Simulation summary

- InGaSe3, 2D sheet, uniaxial strain of -2% in the sheet plane, transverse to the shortest primitive vector: LDA (remark: doubtful) electron affinity 6.0 eV